compound; space group; case; lab value; method; remark; result
In3Zr5HfN3; No. 8; -; -; HSE06; -; electronic density of states near the Fermi level (within about 0.4 eV) 0.336 states/eV per atom
stannite-type SnHgCu2Te4; -; -; -; PBEsol; without LO-TO splitting; highest optical phonon frequency at Γ 184 cm⁻¹
MgK2GeTe4; No. 121; -; -; vdW-DF2; -; ΔE_f -0.79 eV/atom
chalcopyrite CdGeP2; -; [001] axis strained by -1.5%, remaining dimensions unchanged; unstrained CdGeP2 (I-42d): band gap = 1.8 eV (0 K); r2SCAN; -; computed E_g (direct) 1.335 eV